Computed values

According to r²SCAN+U+rVV10, Li₂MoBr₆ in R3̄ has a saturation magnetization of 0.10 T.